## Ru [P63/mmc, no. 194], Pt substituting for Ru at the I1 intrinsic stacking fault on (0001)
DFT (r2SCAN) results
remark: not checked against measurements; the reference site may not be converged
segregation energy at the site closest to the fault plane (negative = bound): -0.262 eV